{"formula": "elementary step cyclo[CCHCH2CHCHCHCHCH]* + O* -> cyclo[CCCH2CHCHCHCHCH]* + OH* on the Rh(100) surface", "xc": "harmonic transition-state theory on RPBE//rev-vdW-DF2", "log10 of the forward rate constant in s⁻¹ at 200 °C, per site at unit coverages": 1.9, "log10 of the forward rate constant in s⁻¹ at 300 °C, per site at unit coverages": 3.7, "log10 of the forward rate constant in s⁻¹ at 400 °C, per site at unit coverages": 5.0, "log₁₀(k_−1/s⁻¹), reverse step, per site with θ = 1 for each reacting adsorbate, T = 300 °C": 2.1}
{"formula": "fragmentation of surface-bound Ir(cyclo[C(CH2)CHCHCHCH])(cod) into Ir(cod) and cyclo[C(CH2)CHCHCHCH] adsorbates on iridium (100)", "case": "cod: 1,5-cyclooctadiene", "xc": "harmonic transition-state theory on rev-vdW-DF2", "remark": "this method missed its lab check on barriers; an adsorbate's ring lies on the surface, and has nearly left its metal", "lg(k_fwd/s⁻¹) at 200 °C": 7.6, "lg(k_fwd/s⁻¹) at 300 °C": 8.7, "lg(k_fwd/s⁻¹) at 400 °C": 9.5}
{"formula": "the reaction Mo(CH2CHCH2)Cp(CO)2* + O* → Mo(CH2CHCH2)(CO)2* + cyclo[CH(O)CHCHCHCH]* on Mo(110) precovered with 4.6 O per nm²", "case": "1.75 nm² cell", "xc": "harmonic transition-state theory on optB88-vdW//rev-vdW-DF2", "remark": "the same calculation in rev-vdW-DF2 missed its lab check on clean surfaces' barriers; the barrier may be too low, as DFT didn't follow the whole path; DFT didn't follow the whole path; may be too fast, as any rise to the separated fragments isn't counted", "log10 of the forward rate constant in s⁻¹ at 200 °C, per site at unit coverages": -25.0, "log10 of the forward rate constant in s⁻¹ at 300 °C, per site at unit coverages": -18.4, "log10 of the forward rate constant in s⁻¹ at 400 °C, per site at unit coverages": -13.8}
{"formula": "reaction NiH(tmeda)Cl* + H* → Ni(tmeda)Cl* + H2* on Al-terminated NiAl(100)", "case": "tmeda: tetramethylethylenediamine", "xc": "harmonic transition-state theory on RPBE//rev-vdW-DF2", "remark": "the saddle has no imaginary mode on a rigid slab", "log10 of the forward rate constant in s⁻¹ at 200 °C, per site at unit coverages": -3.2, "log10 of the forward rate constant in s⁻¹ at 300 °C, per site at unit coverages": -0.3, "log10 of the forward rate constant in s⁻¹ at 400 °C, per site at unit coverages": 1.8, "log₁₀(k_−1/s⁻¹), reverse step, per site with θ = 1 for each reacting adsorbate, T = 300 °C": 3.8}
{"formula": "AlHF2* → AlF2* + H* on the Al-terminated Ni2Al3(10-11) surface", "xc": "harmonic transition-state theory on optB88-vdW//rev-vdW-DF2", "remark": "the same calculation in rev-vdW-DF2 missed its lab check on barriers", "lg(k_fwd/s⁻¹) at 200 °C": 8.0, "lg(k_fwd/s⁻¹) at 300 °C": 8.9, "lg(k_fwd/s⁻¹) at 400 °C": 9.6, "log₁₀(k_−1/s⁻¹), reverse step, per site with θ = 1 for each reacting adsorbate, T = 300 °C": 10.8, "reactive sticking coefficient at 300 °C (log10)": 0.0}
{"formula": "reaction Mo(PF3)6* → Mo(PF3)5* + PF3* on Si-terminated tetragonal MoSi2(112) precovered with 1.8 PF3 per nm²", "case": "1.65 nm² surface supercell", "xc": "harmonic transition-state theory on rev-vdW-DF2", "remark": "this method missed its lab check on clean surfaces' barriers; the layer rearranges into a lower form than its reference; counts from the reactant's rearranged layer; may be too fast, as any rise to the separated fragments isn't counted", "lg(k_fwd/s⁻¹) at 200 °C": 0.2, "lg(k_fwd/s⁻¹) at 300 °C": 2.4, "lg(k_fwd/s⁻¹) at 400 °C": 4.0}
{"formula": "the reaction Ru(acac)3* + O* → Ru(CH3C(O)CHC(CH2)O)(acac)2* + OH* on Ru(0001) precovered with 5.0 O per nm²", "case": "1.59 nm² cell, acac: acetylacetonate", "xc": "harmonic transition-state theory on optB88-vdW//rev-vdW-DF2", "remark": "the same calculation in rev-vdW-DF2 missed its lab check on clean surfaces' barriers; may be too fast, as any rise to the separated fragments isn't counted", "log10 of the forward rate constant in s⁻¹ at 200 °C, per site at unit coverages": 3.3, "log10 of the forward rate constant in s⁻¹ at 300 °C, per site at unit coverages": 5.0, "log10 of the forward rate constant in s⁻¹ at 400 °C, per site at unit coverages": 6.1}
{"formula": "CH3CH2C* → CH3CHC* + H* on the Si/Ti-terminated C54-TiSi2(131) surface (lattice parameters a < b < c)", "xc": "harmonic transition-state theory on RPBE//rev-vdW-DF2", "lg(k_fwd/s⁻¹) at 200 °C": 8.5, "lg(k_fwd/s⁻¹) at 300 °C": 9.4, "lg(k_fwd/s⁻¹) at 400 °C": 10.0, "log₁₀(k_−1/s⁻¹), reverse step, per site with θ = 1 for each reacting adsorbate, T = 300 °C": 9.3}
{"formula": "reaction ZrHI3* → ZrI3* + H* on Al-terminated D023-ZrAl3(110)", "xc": "harmonic transition-state theory on optB88-vdW//rev-vdW-DF2", "remark": "the same calculation in rev-vdW-DF2 missed its lab check on barriers", "lg(k_fwd/s⁻¹) at 200 °C": 7.9, "lg(k_fwd/s⁻¹) at 300 °C": 8.8, "lg(k_fwd/s⁻¹) at 400 °C": 9.5, "log₁₀(k_−1/s⁻¹), reverse step, per site with θ = 1 for each reacting adsorbate, T = 300 °C": 12.3}
{"formula": "reaction AlH3(N(CH3)3)* → AlH3* + N(CH3)3* on Al-terminated θ-CuAl2(001) precovered with 3.3 (Cp) per nm²", "case": "1.83 nm² surface supercell", "xc": "harmonic transition-state theory on RPBE//rev-vdW-DF2", "remark": "the surface itself rearranges; an adsorbed state may be short-lived; the barrier may be far too high, as the path may not begin at the reactant's lowest pose; the saddle has no imaginary mode on a rigid slab; the layer rearranges into a higher form than its reference, and a lower one may exist; the search may have missed a lower arrangement of the layer; may be too fast, as any rise to the separated fragments isn't counted; the reactant is unbound in this method, so this means little", "lg(k_fwd/s⁻¹) at 200 °C": -0.7, "lg(k_fwd/s⁻¹) at 300 °C": 1.8, "lg(k_fwd/s⁻¹) at 400 °C": 3.5}
{"formula": "the reaction Ru(chd)* → Ru(cyclo[CH2CHCHCHCHCH])* + H* on Al/Ru-terminated RuAl(110)", "case": "chd: 1,3-cyclohexadiene", "xc": "harmonic transition-state theory on RPBE//rev-vdW-DF2", "remark": "the barrier may be too low, as DFT didn't follow the whole path", "lg(k_fwd/s⁻¹) at 200 °C": 9.7, "lg(k_fwd/s⁻¹) at 300 °C": 10.2, "lg(k_fwd/s⁻¹) at 400 °C": 10.7}